Calculated properties

ordered Hf0.5Zr0.5TiAs (I4mm, no. 107) by r2SCAN, for the best-conducting or the mean polarisation (remark: above a zero of ε1 at 1.26 eV that is too damped to count) → ħω_p of the lowest plasmon (most conductive polarisation or polarisation average) 19.15 eV
iron tetraboride (Pnnm, no. 58) by r2SCAN, for the best-conducting or the mean polarisation (remark: above a zero of ε1 at 0.95 eV that is too damped to count) → ħω_p of the lowest plasmon (most conductive polarisation or polarisation average) 9.17 eV
YCo9Si4 (I4/mcm, no. 140) by r2SCAN, for the best-conducting or the mean polarisation (remark: above a zero of ε1 at 1.12 eV that is too damped to count) → ħω_p of the lowest plasmon (most conductive polarisation or polarisation average) 18.99 eV
Nb5S2 (I4/mmm, no. 139) by r2SCAN, for the best-conducting or the mean polarisation (remark: above a zero of ε1 at 3.52 eV that is too damped to count) → ħω_p of the lowest plasmon (most conductive polarisation or polarisation average) 22.06 eV
TmTaC2 (R-3m, no. 166) by r2SCAN, for the best-conducting or the mean polarisation (remark: above a zero of ε1 at 0.63 eV that is too damped to count) → ħω_p of the lowest plasmon (most conductive polarisation or polarisation average) 20.87 eV
TbScTe (P4/nmm), wavelength: 633, thickness: 10 by PBEsol, for the best-conducting or the mean polarisation (remark: above a zero of ε1 at 0.67 eV that is too damped to count) → ħω_p of the lowest plasmon (most conductive polarisation or polarisation average) 15.13 eV